Computed values

Compound & Case & Theory & Remark & Transition level above valence band of amorphous La2O3 (+1/0) [eV] \\
\hline
O vacancy near the amorphous La2O3/amorphous HfO2 interface & 0.4 Å from interface 2 in a-HfO2, coordinated by 3 Hf and 1 La & HISS & one site in one model; a metastable level in HSE06; not converged with the cell's size; the same calculation in HSE06 missed its lab check & 4.09 \\